First-principles data

compound, space group, case, functional, remark, result
amorphous oxide with a metal composition of In:Ga:Zn = 10:1:1, -, "In atom (bonded to 5 O at 2.04 to 2.19 Å), pristine, quenched model 7", HSE06 on r²SCAN geometries, "such values missed their lab check, which had only other elements; a learned potential made the glass", quadrupole coupling constant C_Q of ¹¹⁵In 298 MHz
surface reaction SiF2CH3_ads → SiFCH3_ads + F_ads on tetragonal MoSi2(110) terminated by both Mo and Si atoms, -, -, RPBE//rev-vdW-DF2, -, "intrinsic activation energy of the surface step, from the adsorbed reactant 0.73 eV"
AlN, -, "substitutional molybdenum on the aluminum site, charge 0, spin 1/2, about Cs symmetry, nucleus: Al with 4 N at 1.86 to 1.90 Å, 3.23 Å from the atom with the most spin, mean of 2 alike", DD-PBE0 on HSE06 geometries, the ground state is unsure, ²⁷Al quadrupolar coupling constant -1.76 MHz; ∫(ρ↑ − ρ↓) dV over the atom's Voronoi cell 0.001 electrons
"Pd adatom on clean wz-ZnO(10-10), single-adatom limit", -, -, transition-state theory on PBEsol with r²SCAN+rVV10's prefactor, the same calculation in r2SCAN+rVV10 missed its lab check on barriers, single-path hopping rate in the most favorable direction at 25 °C 9.6e+06 s⁻¹; single-path hopping rate in the most favorable direction at 100 °C 1.1e+08 s⁻¹; single-path hopping rate in the most favorable direction at 250 °C 1.7e+09 s⁻¹; single-path hopping rate in the most favorable direction at 400 °C 7.9e+09 s⁻¹
GaN, -, "calcium–tin defect pair (Ca_Ga–Sn_Ga), charge +1, spin 1/2, about C1 symmetry, nucleus: N with 3 Ga at 1.95 to 1.99 Å and 1 Ca at 2.24 Å, with the most spin", HSE06 hybrid DFT, -, ¹⁴N isotropic hyperfine coupling constant 28.8 MHz; nitrogen-14 anisotropic hyperfine parameter (A∥ − a)/2 36.0 MHz; ¹⁴N nuclear quadrupole coupling constant 3.91 MHz; EFG asymmetry parameter η 0.02; ∫(ρ↑ − ρ↓) dV over the atom's Voronoi cell 0.762 electrons; integrated s spin density inside the atomic PAW sphere 0.020 electrons
"HfO2:(Ba,W) in the polar Pca2₁ phase, on 6.25% and 6.25% of cation sites respectively", -, "relaxed lattice parameters and positions (zero stress), one Hf28Ba2W2O64 SQS, no configurational averaging", r2SCAN meta-GGA, "not checked against measurements; uncertain, as one strain is very soft", B_H 146 GPa; shear modulus G (VRH) 81 GPa
added Ir atom in a-ZrO2, -, "in charge state +1, mean value across supercells", PBEsol on r²SCAN geometries, not checked against measurements; a learned potential made the glass; a saddle is unconfirmed, migration barrier over 10 Å from the lowest-energy site 3.08 eV
amorphous oxide with a metal composition of In:Ga:Zn = 1:1:4, -, "Ga atom (bonded to 4 O; 3.15 Å from the defect) at interstitial H (charge -1; as H on metal; nearest metals Zn at 1.6 Å, Zn at 1.8 Å, Zn at 2.7 Å, Zn at 3.0 Å and Ga at 3.1 Å)", HSE06 on r²SCAN geometries, such values missed their lab check; a learned potential made the glass; usually not the lowest form at this charge, ⁷¹Ga NMR quadrupolar coupling parameter C_Q -11.1 MHz
sinoite (Si2ON2), -, substitutional chromium on the silicon site, HSE06 hybrid DFT, this method missed its lab check on levels, "zero-phonon line (ZPL) for electron capture at q = 0 3.30 eV; reorganisation energy λ for electron capture by a centre of charge 0 1.21 eV; average phonon energy ⟨ħω⟩ for electron trapping at a defect of charge 0 106 meV; lower bound to the Huang-Rhys S factor for electron capture at a centre in charge state 0 11.4; classical ΔE_b for nonradiative electron capture at charge 0 0.91 eV; E_em (radiative e⁻ capture, initial charge 0) 2.10 eV"
reaction CoCp2(g) + CH3OH(g) → Co(s) + 2 CpH(g) + HCHO(g), -, -, ωB97M(2) with measured sublimation enthalpies, the same calculation in ωB97M-V missed its lab check, ΔH_298K for the reaction 1.94 eV
reaction Ru(PhEt)(chd)* → Ru(PhEt)* + chd* on Ru(0001) precovered with 7.5 O per nm², -, "1.59 nm² cell, PhEt: ethylbenzene, chd: 1,3-cyclohexadiene", harmonic transition-state theory on optB88-vdW//rev-vdW-DF2, "the same calculation in rev-vdW-DF2 missed its lab check on clean surfaces' barriers; the path may rise further; only an estimate, as no saddle converged; may be too fast, as any rise to the separated fragments isn't counted", lg(k_fwd/s⁻¹) at 200 °C 0.6; lg(k_fwd/s⁻¹) at 300 °C 2.7; lg(k_fwd/s⁻¹) at 400 °C 4.1
Ta2C, #164, diffusion of interstitial germanium, RPBE on r²SCAN geometries, not checked against measurements, "activation energy for migration within the (001) plane 3.24 eV; upper bound on the migration barrier for three-dimensional diffusion 4.30 eV; transition-state solution energy of Ge, highest saddle, vs. elemental bulk Ge 8.04 eV; energy of the true interstitial relative to the lowest-energy configuration, in which it occupies a host site 0.20 eV; activation energy for migration as a true interstitial, with no stop on a host atom's site 3.04 eV"
gas-phase addition MoO2(acac)2 + SiH2Cl2 → MoO(SiH2ClO)(acac)2Cl, -, acac: acetylacetonate, ωB97X-V, -, Hirshfeld charge at the Mo center of the product 0.97 e; Hirshfeld charge at the Si center of the product 0.40 e
Si-O bond-breaking step in the wet etch of Si(OSiH3)(CH3)2-OSiH3 (cluster model of an organosilicate low-k dielectric) by aqueous HF2⁻ with NH4⁺, -, "with 3 extra waters treated explicitly, 1 mol L⁻¹ preassembled etchant, via an associative path other than the lowest path identified", ωB97M-V/C-PCM//B3LYP-D4, this method missed its lab check, Gibbs free energy barrier at 25 °C (largest rise from the reactants or any preceding minimum) 92.3 kJ/mol
amorphous oxide with a metal composition of In:Ga:Zn = 4:1:1, -, "O atom (bonded to 4 In; 2.92 Å from the defect) at an O vacancy with one H 4.2 Å away (charge -1; as H on metal; the missing O was bonded to 1 In and 2 Ga; the metals nearest to the vacant site are Zn at 1.7 Å, In at 1.8 Å, In at 2.3 Å, In at 2.4 Å and Ga at 3.5 Å)", HSE06 on r²SCAN geometries, "such values missed their lab check; a learned potential made the glass; metals trap two of the electrons, and in HSE06 such forms are almost never as stable as charge +1", nuclear quadrupole coupling constant C_Q of ¹⁷O 2.32 MHz
intermediate in the aqueous cleavage of the Si-O bond of Si(CH2NH2)(OH)2-OSiH3 (a cluster model of a low-k film or a silane's monolayer) by H3PO4, -, "3 further explicit waters, etchant at 1 mol/L, associative path; at this point: adduct", B3LYP-D4/C-PCM, -, Si–O_LG distance (LG: leaving group) 1.743 Å